B19 MoPt | r2SCAN | resistivity times mean free path along worst axis 18.3 ×10⁻¹⁶ Ω m²
CeFr2I6Li (space group Fm-3m, cubic) | r2SCAN+U | site moments (Ce) 1.03 μB
Co7Ge4 (space group P-6m2) | r2SCAN | plasma frequency 2.46 eV | rms Fermi velocity 2.11 ×10⁵ m/s | resistivity times mean free path 18.3 ×10⁻¹⁶ Ω m² | lowest plasma frequency 1.97 eV | highest plasma frequency 2.67 eV | resistivity times mean free path along best axis 15.3 ×10⁻¹⁶ Ω m²
Cu2HfZn3 (space group P63/mmc, hexagonal) | r2SCAN | permittivity at 633 nm (ε1) -9.9 | permittivity at 633 nm (ε2) 21
BrSiTh (space group P-3m1, trigonal) | r2SCAN+rVV10 | formation energy -1.27 eV/atom
Ga2RuY (space group Pnma, orthorhombic) | r2SCAN | mean Bader basin volume (Y) 16.2 Å³ | mean Bader basin volume (Ru) 22.0 Å³ | mean Bader basin volume (Ga) 17.9 Å³
Ca3Ni7Sn2 (space group R-3m, rhombohedral) | r2SCAN | permittivity at 633 nm (ε1) -6.1 | permittivity at 633 nm (ε2) 14
SnTaTi2 (space group P4/mmm, tetragonal) | r2SCAN | formation energy -0.27 eV/atom